First-principles data

r²SCAN on HSE06 geometries gives the (Zr_Hf + N_O) complex in m-hafnium dioxide (charge 0, spin 1/2, on the O site with 3 Hf at a mean 2.08 Å, about C1 symmetry, nucleus: Zr with 6 O at 2.04 to 2.25 Å and 1 N at 2.19 Å, part of the defect, 2.19 Å from the atom with the most spin) (remark: this charge is never the stable one; the isotropic part is numerically unsure by about 3 MHz; the isotropic part lacks core polarization; in a test radical the isotropic part was over 25% off the all-electron value) an isotropic component of the ⁹¹Zr hyperfine tensor of 11.2 MHz.
r²SCAN on HSE06 geometries predicts that the (N_O + La_Zr) complex in monoclinic zirconium oxide (space group P21/c) (charge +1, spin 1/2, on the O site with 3 Zr at a mean 2.09 Å, about C1 symmetry, nucleus: Zr with 7 O at 2.06 to 2.33 Å, 3.22 Å from the atom with the most spin) (remark: the isotropic part is numerically unsure by about 3 MHz; the isotropic part lacks core polarization; in a test radical the isotropic part was over 25% off the all-electron value) has an isotropic component of the ⁹¹Zr hyperfine tensor of -12.9 MHz.
PBEsol on HSE06 geometries gives La_Zr in ordered Hf0.5Zr0.5O2 (space group Pc) (polar orthorhombic phase, Hf and Zr in alternate (001) planes, charge +1, spin 1, about C1 symmetry, nucleus: Zr with 7 O at 2.02 to 2.28 Å, 7.23 Å from the atom with the most spin) (remark: a lower, rearranged state exists; the defect's images may have set the spin's place; the isotropic part is numerically unsure by about 3 MHz; the isotropic part lacks core polarization) an isotropic component of the ⁹¹Zr hyperfine tensor of 5.68 MHz.